DFT results

crystal  symmetry  functional  result
CuHg2GaSe4  I-4  GAM  single-crystal elastic constant C44 24.91 GPa; Poisson's ratio νH in the Hill approximation 0.300; longitudinal sound velocity vl (polycrystalline) 3.171 km/s; polycrystalline transverse sound velocity 1.696 km/s; Debye temperature from elastic wave velocities 185.3 K
LiCa2AgBr6  R3  PET-MAD-S 1.6 (machine-learned potential)  single-crystal elastic constant C44 12.62 GPa; Poisson's ratio νH in the Hill approximation 0.324; longitudinal sound velocity vl (polycrystalline) 3.284 km/s; polycrystalline transverse sound velocity 1.675 km/s; Debye temperature from elastic wave velocities 182.2 K
Li2InGaSe4  I-4  PET-OMat-S+D3(BJ) (machine-learned potential)  single-crystal elastic constant C44 23.56 GPa; Poisson's ratio νH in the Hill approximation 0.317; longitudinal sound velocity vl (polycrystalline) 3.670 km/s; polycrystalline transverse sound velocity 1.900 km/s; Debye temperature from elastic wave velocities 219.0 K
Ga7PSb6  I-4m2  PET-OMAD-S (machine-learned potential)  single-crystal elastic constant C44 36.22 GPa; Poisson's ratio νH in the Hill approximation 0.271; Vickers hardness predicted by an empirical model 4.201 GPa; longitudinal sound velocity vl (polycrystalline) 4.029 km/s; polycrystalline transverse sound velocity 2.258 km/s; Debye temperature from elastic wave velocities 248.9 K
In3GaB2P6  P3m1  PET-OMat-S+D3(BJ) (machine-learned potential)  single-crystal elastic constant C44 29.89 GPa; Poisson's ratio νH in the Hill approximation 0.318; Vickers hardness predicted by an empirical model 5.341 GPa; longitudinal sound velocity vl (polycrystalline) 5.485 km/s; polycrystalline transverse sound velocity 2.835 km/s; Debye temperature from elastic wave velocities 350.8 K
In2Ga3As2Sb3  R3m  PET-OMAD-S (machine-learned potential)  single-crystal elastic constant C44 21.81 GPa; Poisson's ratio νH in the Hill approximation 0.285; Vickers hardness predicted by an empirical model 3.660 GPa; longitudinal sound velocity vl (polycrystalline) 3.806 km/s; polycrystalline transverse sound velocity 2.087 km/s; Debye temperature from elastic wave velocities 226.9 K
Mg2ZnBN3  P63/mmc  PET-OMat-S (machine-learned potential)  single-crystal elastic constant C44 26.45 GPa; Poisson's ratio νH in the Hill approximation 0.329; longitudinal sound velocity vl (polycrystalline) 7.202 km/s; polycrystalline transverse sound velocity 3.638 km/s; Debye temperature from elastic wave velocities 524.6 K
Nb2NiAl8  P4/mmm  MACE-MPA-0 (machine-learned potential)  single-crystal elastic constant C44 80.92 GPa; Poisson's ratio νH in the Hill approximation 0.289; longitudinal sound velocity vl (polycrystalline) 6.876 km/s; polycrystalline transverse sound velocity 3.745 km/s; Debye temperature from elastic wave velocities 499.8 K
LiNa2BiBr6  R3  PET-MAD-S 1.6 (machine-learned potential)  single-crystal elastic constant C44 5.02 GPa; Poisson's ratio νH in the Hill approximation 0.266; longitudinal sound velocity vl (polycrystalline) 2.315 km/s; polycrystalline transverse sound velocity 1.308 km/s; Debye temperature from elastic wave velocities 137.5 K
SrBaNI  P63mc  PET-OMAD-S (machine-learned potential)  single-crystal elastic constant C44 19.34 GPa; Poisson's ratio νH in the Hill approximation 0.274; longitudinal sound velocity vl (polycrystalline) 3.513 km/s; polycrystalline transverse sound velocity 1.959 km/s; Debye temperature from elastic wave velocities 213.1 K
Cd4Mg3Se2Te5  R3m  PET-MAD-S 1.6+D3(BJ) (machine-learned potential)  single-crystal elastic constant C44 12.12 GPa; Poisson's ratio νH in the Hill approximation 0.350; longitudinal sound velocity vl (polycrystalline) 3.494 km/s; polycrystalline transverse sound velocity 1.680 km/s; Debye temperature from elastic wave velocities 177.3 K
CoPd5  P-62m  SevenNet-0 (machine-learned potential)  single-crystal elastic constant C44 34.51 GPa; Poisson's ratio νH in the Hill approximation 0.391; longitudinal sound velocity vl (polycrystalline) 4.525 km/s; polycrystalline transverse sound velocity 1.915 km/s; Debye temperature from elastic wave velocities 262.2 K
TaNbSiC3  P3m1  PET-OMat-S (machine-learned potential)  single-crystal elastic constant C44 30.07 GPa; Poisson's ratio νH in the Hill approximation 0.357; longitudinal sound velocity vl (polycrystalline) 6.095 km/s; polycrystalline transverse sound velocity 2.872 km/s; Debye temperature from elastic wave velocities 408.4 K
HgSnAsSb  R3m  PET-OMat-S (machine-learned potential)  single-crystal elastic constant C44 7.21 GPa; Poisson's ratio νH in the Hill approximation 0.341; longitudinal sound velocity vl (polycrystalline) 2.875 km/s; polycrystalline transverse sound velocity 1.413 km/s; Debye temperature from elastic wave velocities 147.0 K
Ca2AuN  R3m  PET-OMAD-S (machine-learned potential)  single-crystal elastic constant C44 31.21 GPa; Poisson's ratio νH in the Hill approximation 0.278; longitudinal sound velocity vl (polycrystalline) 4.009 km/s; polycrystalline transverse sound velocity 2.223 km/s; Debye temperature from elastic wave velocities 274.1 K
Fe2Se3  R-3c  PET-OMat-S (machine-learned potential)  single-crystal elastic constant C44 87.99 GPa; Poisson's ratio νH in the Hill approximation 0.225; longitudinal sound velocity vl (polycrystalline) 5.120 km/s; polycrystalline transverse sound velocity 3.050 km/s; Debye temperature from elastic wave velocities 396.7 K